Calculated properties

Q: What does r2SCAN+rVV10 give for initially bare InP(110), after adsorbing 10.9 I per nm² (1.47 nm² cell) (remark: a rebuilt layer, which a real surface needn't reach; from a provisional projection)?
A: The average ICOHP of uncleaved indium–phosphorus back bonds before the surface is modified (raised surface In with 4 added I attached) is -5.07 eV and the average ICOHP of the intact In–P back bonds after modification for a lifted surface In atom bonded to 4 added I is -3.50 eV.